Calculations on Ga4In2Se3S3 (Cm) with r2SCAN+D3(BJ) yield a hole eff. mass (directional harmonic avg.) of 0.375 m_e. With r²SCAN, we obtain for Zn3CaSe4 (Amm2) a theoretical band-gap energy of 1.78 eV. Calculations on a neutral O vacancy (site 2 of 6) in MgZn2O3 (P3m1) (36-atom cell) with PBE yield a theoretical gap between the highest occupied and lowest unoccupied levels of 0.000 eV. Calculations on the Co4Fe(110) surface (I4/mmm) (film 3.5 angstroms in thickness) with PBEsol yield an average nearest-neighbor distance of 2.338 angstrom, a slab thickness d between the centres of the outermost atoms of 1.866 angstrom and a minimum interatomic distance of 2.315 angstrom. With r²SCAN, we obtain for Hg_In in a sheet of GaInSe2 (on 1 of 8 sublattice sites) (remark: doubtful) a work function φ of 5.54 eV. Calculations on Pt_Cu (4-fold site) in SnCu4As10 (R3m) (on 1 of 8 sublattice sites) with PET-OMAD-S (machine-learned potential) yield a substitution energy of 0.22 eV. Calculations on CaSr7 (Fm-3m) with BLYP (remark: doubtful: it includes the strain energy of another functional's geometry) yield a heat of formation of 0.01 eV/atom. Calculations on the (11-20) surface of Hg2STe (R3m) (4.4 Å film) with r²SCAN yield a theoretical minimum direct band gap of 1.534 eV.